With r²SCAN+rVV10, we obtain for monoclinic (P21/c) Hf0.5Zr0.5O2 with Gd on 6.25% of the cation sites, Ti on 3.12% of the cation sites and compensating vacancies on 1.56% of the O sites (stress-free, one quasi-random Zr15Hf14Gd2TiO63 cell) an orientationally averaged static dielectric constant, clamped cell of 18.8, a lowest principal static κ at fixed strain of 15.9, an intermediate principal clamped static permittivity ε^S of 19.4 and a largest principal static dielectric constant at fixed strain of 21.0.